| crystal | space group | system | method | remark | result |
|---|---|---|---|---|---|
| α-Bi2Te3 | - | Fe in an interstitial position (Fe_i) | r2SCAN+rVV10 with HSE06 band edges | a lower state may be missing; this method missed its lab check on levels | zero phonon line (hole capture at charge +1) 0.56 eV; relaxation energy (hole capture at charge +1) 0.09 eV; emission width at 300 K (hole capture at charge +1) 0.16 eV |
| tetragonal ordered Mg0.5Zn0.5Se | P-4m2 | Nb replacing Zn (Nb_Zn), ordered alloy | r2SCAN+rVV10 with HSE06 band edges | - | zero phonon line (electron capture at charge +2) 2.13 eV; relaxation energy (electron capture at charge +2) 0.39 eV; mean phonon energy (electron capture at charge +2) 29 meV; lower bound on the Huang Rhys factor (electron capture at charge +2) 13.3; classical barrier to nonradiative capture (electron capture at charge +2) 1.95 eV; emission width at 300 K (electron capture at charge +2) 0.35 eV |
| triclinic ordered GeSe0.75S0.25 | P-1 | Rh replacing Ge (Rh_Ge), ordered alloy, Wyckoff 2i, site coordination 1 S + 2 Se, d_avg = 2.53 Å | DD-RSH-CAM | a lower state may be missing | zero phonon line (hole capture at charge -1) 0.78 eV; relaxation energy (hole capture at charge -1) 0.28 eV; mean phonon energy (hole capture at charge -1) 18 meV; lower bound on the Huang Rhys factor (hole capture at charge -1) 15.7; classical barrier to nonradiative capture (hole capture at charge -1) 0.23 eV; emission peak if radiative (hole capture at charge -1) 0.50 eV |
| alpha-Ga2O3 | R-3c | vanadium (V, which isn't a vacancy) on Ga's site | r2SCAN with HSE06 band edges | this method missed its lab check on levels | zero phonon line (electron capture at charge +2) 2.38 eV; relaxation energy (electron capture at charge +2) 1.04 eV; mean phonon energy (electron capture at charge +2) 77 meV; lower bound on the Huang Rhys factor (electron capture at charge +2) 13.6; classical barrier to nonradiative capture (electron capture at charge +2) 0.43 eV; emission width at 300 K (electron capture at charge +2) 0.70 eV |
| ZnTe | F-43m | Bi on Zn's site | DD-RSH-CAM | - | zero phonon line (hole capture at charge 0) 1.64 eV; relaxation energy (hole capture at charge 0) 0.40 eV; mean phonon energy (hole capture at charge 0) 11 meV; lower bound on the Huang Rhys factor (hole capture at charge 0) 36.3; classical barrier to nonradiative capture (hole capture at charge 0) 0.96 eV; emission peak if radiative (hole capture at charge 0) 1.24 eV |
| cubic ordered In0.25Al0.75P | P-43m | Re replacing In (Re_In), ordered alloy | DD-RSH-CAM | - | zero phonon line (electron capture at charge +1) 1.61 eV; relaxation energy (electron capture at charge +1) 0.11 eV; emission peak if radiative (electron capture at charge +1) 1.50 eV; emission width at 300 K (electron capture at charge +1) 0.18 eV |
| cubic ordered Mg0.125Zn0.875Se | F-43m | Sb replacing Zn (Sb_Zn), alloy with ordered site occupancy, 4b crystallographic site with 4 adjacent selenium atoms, 2.47 Å away on average | r2SCAN with HSE06 band edges | - | zero phonon line (hole capture at charge 0) 1.94 eV; relaxation energy (hole capture at charge 0) 0.59 eV; mean phonon energy (hole capture at charge 0) 14 meV; lower bound on the Huang Rhys factor (hole capture at charge 0) 43.6; classical barrier to nonradiative capture (hole capture at charge 0) 0.77 eV; emission width at 300 K (hole capture at charge 0) 0.42 eV |
| cubic TiSrO3 | - | Ir replacing Ti (Ir_Ti) | r2SCAN with HSE06 band edges | a charge may not be stable | zero phonon line (electron capture at charge +2) 1.70 eV; relaxation energy (electron capture at charge +2) 0.67 eV; mean phonon energy (electron capture at charge +2) 78 meV; lower bound on the Huang Rhys factor (electron capture at charge +2) 8.5; classical barrier to nonradiative capture (electron capture at charge +2) 0.41 eV; emission width at 300 K (electron capture at charge +2) 0.56 eV |
| monoclinic Al7BN8 | Cm | K in an interstitial position (K_i), ordered alloy | DD-RSH-CAM | a lower state may be missing; the guest may have taken a host atom's site; the carriers may be the host's own; this method missed its lab check on levels | zero phonon line (hole capture at charge 0) 4.28 eV; relaxation energy (hole capture at charge 0) 1.62 eV; emission peak if radiative (hole capture at charge 0) 2.65 eV; emission width at 300 K (hole capture at charge 0) 0.88 eV |
| WO3 | P21/c | interstitial Ru | HSE06 | a lower state may be missing; a less sure level; this method missed its lab check on levels | zero phonon line (electron capture at charge +5) 1.76 eV; relaxation energy (electron capture at charge +5) 0.72 eV; mean phonon energy (electron capture at charge +5) 70 meV; lower bound on the Huang Rhys factor (electron capture at charge +5) 10.3; classical barrier to nonradiative capture (electron capture at charge +5) 0.38 eV; emission peak if radiative (electron capture at charge +5) 1.04 eV |
| tetragonal ZrSiO4 | I41/amd | Mo in an interstitial position (Mo_i) | HSE06 | a lower state may be missing; this method missed its lab check on levels | zero phonon line (electron capture at charge +3) 3.56 eV; relaxation energy (electron capture at charge +3) 0.96 eV; mean phonon energy (electron capture at charge +3) 78 meV; lower bound on the Huang Rhys factor (electron capture at charge +3) 12.3; classical barrier to nonradiative capture (electron capture at charge +3) 1.75 eV; emission peak if radiative (electron capture at charge +3) 2.60 eV |
| monoclinic ordered Ga0.125Al0.875N | Cm | Ag in an interstitial position (Ag_i), ordered alloy | HSE06 | a lower state may be missing; this method missed its lab check on levels | zero phonon line (electron capture at charge +2) 4.81 eV; relaxation energy (electron capture at charge +2) 0.63 eV; mean phonon energy (electron capture at charge +2) 72 meV; lower bound on the Huang Rhys factor (electron capture at charge +2) 8.8; classical barrier to nonradiative capture (electron capture at charge +2) 6.97 eV; emission peak if radiative (electron capture at charge +2) 4.18 eV |
| B-Nb2O5 | C2/c | Ni replacing Nb (Ni_Nb) | HSE06 | this method missed its lab check on levels | zero phonon line (electron capture at charge -2) 2.47 eV; relaxation energy (electron capture at charge -2) 1.77 eV; mean phonon energy (electron capture at charge -2) 56 meV; lower bound on the Huang Rhys factor (electron capture at charge -2) 31.5; classical barrier to nonradiative capture (electron capture at charge -2) 0.07 eV |
| rutile GeO2 | P42/mnm | interstitial Pd | DD-RSH-CAM | a lower state may be missing; this method missed its lab check on levels | zero phonon line (electron capture at charge +3) 2.66 eV; relaxation energy (electron capture at charge +3) 1.24 eV; mean phonon energy (electron capture at charge +3) 77 meV; lower bound on the Huang Rhys factor (electron capture at charge +3) 16.2; classical barrier to nonradiative capture (electron capture at charge +3) 0.40 eV; emission peak if radiative (electron capture at charge +3) 1.42 eV |
| triclinic ordered GeSe0.25S0.75 | P-1 | In replacing Ge (In_Ge), ordered alloy, Wyckoff position 2i, coordinated by 3 S at an average distance of 2.44 Å | HSE06 | a charge may not be stable; not checked against measurements | zero phonon line (electron capture at charge 0) 1.01 eV; relaxation energy (electron capture at charge 0) 0.29 eV; mean phonon energy (electron capture at charge 0) 27 meV; lower bound on the Huang Rhys factor (electron capture at charge 0) 10.7; classical barrier to nonradiative capture (electron capture at charge 0) 0.43 eV; emission peak if radiative (electron capture at charge 0) 0.71 eV |
| monoclinic As2Se3 | C2/m | Nb replacing As (Nb_As), 4i site, CN = 6 (Se), mean d = 2.68 Å | DD-RSH-CAM | a charge may not be stable; this method missed its lab check on levels | zero phonon line (hole capture at charge +1) 0.52 eV; relaxation energy (hole capture at charge +1) 0.23 eV; mean phonon energy (hole capture at charge +1) 18 meV; lower bound on the Huang Rhys factor (hole capture at charge +1) 13.1; classical barrier to nonradiative capture (hole capture at charge +1) 0.09 eV; emission peak if radiative (hole capture at charge +1) 0.28 eV |
| ordered inverse spinel SnZn2O4 | P4122 | Pd in an interstitial position (Pd_i) | DD-RSH-CAM | a lower state may be missing; this method missed its lab check on levels | zero phonon line (electron capture at charge +3) 2.90 eV; relaxation energy (electron capture at charge +3) 1.44 eV; mean phonon energy (electron capture at charge +3) 70 meV; classical barrier to nonradiative capture (electron capture at charge +3) 0.37 eV; emission peak if radiative (electron capture at charge +3) 1.46 eV; emission width at 300 K (electron capture at charge +3) 0.80 eV |
| cubic ordered ZnSe0.25S0.75 | P-43m | Ru replacing Zn (Ru_Zn), ordered alloy | HSE06 | - | zero phonon line (hole capture at charge -1) 2.06 eV; relaxation energy (hole capture at charge -1) 0.23 eV; mean phonon energy (hole capture at charge -1) 27 meV; lower bound on the Huang Rhys factor (hole capture at charge -1) 8.6; classical barrier to nonradiative capture (hole capture at charge -1) 3.61 eV; emission peak if radiative (hole capture at charge -1) 1.83 eV |